Formula; Symmetry; Case; Functional; Computed lowest direct band-gap energy E_dir [eV]
orthorhombic ordered Cd0.5Mg0.5S; Pmn2_1; under uniaxial strain of -1.2% in the [001] direction; HSE06; 3.069